{"compound": "Ca8As4BrClI2", "space_group": "P2/m, monoclinic", "method": "DFT-HSE06", "avg. distance from Br to its 6 NNs [Å]": 3.222, "avg. distance from Cl to its 6 NNs [Å]": 3.194}